DFT results

Hf2CBr2 (space group No. 164), spin-orbit: if heavy
functional: the Boltzmann equation for a metal (on r2SCAN's electron-phonon coupling, with PBEsol's spin-orbit correction)
ρph(300 K) from r2SCAN with any SOC correction: 49.08 μΩ-cm
electrical resistivity due to phonon scattering at room temperature in the direction of highest conductivity (r²SCAN plus any spin-orbit coupling correction): 32.85 μΩ-cm
resistivity along the most resistive direction divided by that along the least resistive (r²SCAN, any spin-orbit correction included): 121.51
electronic mean free path ℓ at room temperature: 18.3 nm
r2SCAN Drude scattering time τ of electrons at room temperature, including any SOC correction: 24.8 fs
r2SCAN square-wire resistivity ρ (w = 8 nm, T = 300 K, any SOC correction included): 56.9 μΩ-cm

B4O5N3H7 (space group No. 4)
functional: HSE06+D3
calculated band gap: 6.51 eV

Zn2Pt2SnO8 (space group No. 58), temperature: 300
functional: PBEsol
κL in the highest-conductivity direction (BTE, PBEsol, 300 K): 26.29 W/m-K
average lattice thermal conductivity of the isotopically pure crystal at room temperature (BTE, PBEsol): 14.02 W/m-K
relative contribution of four-phonon processes to the scattering of heat-carrying modes at room temperature, from the Boltzmann transport equation with the PBEsol functional: 9.9 %
mean free path at which the normalised cumulative κph reaches 0.5 at room temperature in PBEsol BTE calculations: 88.9 nm
lattice thermal conductivity along the a axis at room temperature from the Boltzmann transport equation with the PBEsol functional: 6.19 W/m-K
b-axis lattice thermal conductivity κ_lat at room temperature (PBEsol, phonon BTE): 8.88 W/m-K

Pd2Cu3 (space group P4/m)
functional: r2SCAN
D_calc: 10.41 g/cm^3
decomposition energy (negative if stable): 1 meV per atom
E_coh: 4.09 eV/atom
total DOS at the Fermi energy: 0.24 per eV per atom

Lu2SbTe (space group No. 166), spin-orbit: if heavy
functional: the Boltzmann equation for a metal (on r2SCAN's electron-phonon coupling, with PBEsol's spin-orbit correction)
ρph(300 K): 21.22 μΩ-cm
electrical resistivity due to phonon scattering at room temperature in the direction of highest conductivity (r²SCAN plus any spin-orbit coupling correction): 20.39 μΩ-cm
resistivity along the most resistive direction divided by that along the least resistive (r²SCAN, any spin-orbit correction included): 1.13
electron MFP at room temperature (r²SCAN, incl. SOC correction if any): 8.8 nm
r2SCAN Drude scattering time τ of electrons at room temperature, including any SOC correction: 10.6 fs
r2SCAN square-wire resistivity ρ (w = 8 nm, T = 300 K, any SOC correction included): 44.0 μΩ-cm

Bi2S3 (space group C2/m)
functional: an optimally tuned hybrid (PBE-based)
tuned short-range exact-exchange admixture: 18.2 %
⟨r²⟩ − ⟨r⟩² of the Wannier function used for tuning: 4.00 Å²

Sc2SeS (space group P63/mmc)
functional: PBEsol
calculated band gap: 0.00 eV

Pt3Ga7 (space group No. 229)
functional: linear response in r2SCAN
EPC constant λ: 0.35

HgGa2S2 (space group No. 12)
functional: r2SCAN+rVV10
ΔHf: -0.55 eV/atom

Al2SiSe (space group No. 122)
functional: r2SCAN
modulus of rigidity: 36 GPa
Young modulus: 91 GPa

Ba4YBi2NbO12 (space group No. 10)
functional: HSE06
calculated smallest direct gap: 2.57 eV

NaBi3Se5 (space group No. 12)
functional: r2SCAN+rVV10
bulk elastic modulus: 38 GPa